DFT results

crystal	space group	system	theory	remark	result
SrCa3MgIn3	R3m, rhombohedral	-	PBEsol	-	bulk modulus 34 GPa
YMnGe	-	(001) thin film, ~14 Å thick, indexed on the ordered crystal's axes, outermost Y replaced by Mg	HISS	-	net moment 1.30 μB per atom
monoclinic WO3	P21/c, monoclinic	Si substitutional on W (site 2 of 2), 1 out of 8	HSE06	doubtful	substitution energy 3.79 eV
BaSe3	Cmcm, orthorhombic	(001) surface, 14.6 Å thin film	r2SCAN	-	ionization potential 4.51 eV
Hf2SnSe6	C2/m, monoclinic	neutral Se vacancy (next to 3 Hf), 27-atom supercell, referenced to the pure elements	mBEEF	doubtful: it includes the strain energy of another functional's geometry	defect formation energy 2.19 eV
Ca2SiS4	Ama2, orthorhombic	neutral Si-on-S antisite (5-fold site), periodic cell with 28 atoms	AM05	-	net spin moment of the cell 2 μB; largest spin moment on one atom 1.079 μB
ordered In0.6Ga0.4N	Imm2, orthorhombic	-	HISS	-	theoretical widest gap near the Fermi level 1.925 eV; theoretical gap between filled and empty levels 1.925 eV
Sn2ZnO3	Pmmn, orthorhombic	neutral O vacancy (next to 2 Sn and 2 Zn), periodic cell with 24 atoms	GW (G0W0@r²SCAN)	-	theoretical widest gap near the Fermi level 0.952 eV; theoretical gap between filled and empty levels 0.952 eV